First-principles data

Task: estimate the RPBE result for the (100) face of orthorhombic MnVO4 (manganese vanadium oxide) (Cmmm) (12.6 Å thick film).
Answer: electron work function 6.26 eV

Q: What does DFT-PBE give for the (001) face of orthorhombic Ta2NbGe6 (tantalum niobium germanide) (C222) (13.6 Å thick film)?
A: The electron work function is 4.38 eV.

Task: estimate the DFT (LDA) result for a (010) film of HfTiSi2 (about 10 Å thick (on the ordered crystal's own axes), with Ta for the outermost Hf) (remark: doubtful).
Answer: electron work function 4.51 eV

Q: What does DFT (LDA) give for the (010) face of orthorhombic FeNiB2 (iron nickel boride) (Pmn2_1) (10.2 Å thick film) (remark: doubtful)?
A: The electron work function is 4.52 eV.

Q: What does DFT-PBEsol give for B2 BeNi (110) (9.1 Å thick film)?
A: The electron work function is 5.28 eV.

Q: What does DFT-PBEsol give for B33 HfNi (001) (12.0 Å thick film)?
A: The electron work function is 4.12 eV.

Q: What does DFT-PBE give for the (100) face of monoclinic WMoSi4 (tungsten molybdenum silicide) (C2/m) (3.9 Å thick film)?
A: The electron work function is 4.47 eV.

Task: estimate the DFT-PBE result for the (100) face of orthorhombic TaVN2 (tantalum vanadium nitride) (Imm2) (7.1 Å thick film).
Answer: electron work function 3.85 eV

Q: What does DFT-PBE give for tetragonal Ge1 Si1 W1 (110) (I4mm) (6.9 Å thick film)?
A: The electron work function is 4.36 eV.

Task: estimate the SCAN result for tetragonal C1 Ge1 Si2 (100) (P-4m2) (12.2 Å thick film).
Answer: electron work function 4.43 eV

Task: estimate the DFT-r2SCAN result for the (101) face of tetragonal cupric oxide (CuO) (P4_2/mmc) (7.6 Å thick film).
Answer: electron work function 5.45 eV
Experimentally, CuO (C2/c) has a work function of 5.34 eV (photoelectric threshold of semiconductor, surface possibly not fully clean).

Q: What does DFT-r2SCAN give for B2 CoFe (110) (Pm-3m) (10.0 Å thick film)?
A: The electron work function is 4.88 eV.